Computed values

ordered BaGaAlSe<sub>3.5</sub>S<sub>0.5</sub> (space group Cm, #8) was studied in HSE06 hybrid DFT (remark: doubtful: it includes the strain energy of another functional's geometry), where its energy of mixing ΔE<sub>mix</sub> (reference states: BaGaAlS<sub>4</sub> and BaGaAlSe<sub>4</sub>, both in space group P4/nbm) equals 2.308 meV atom⁻¹.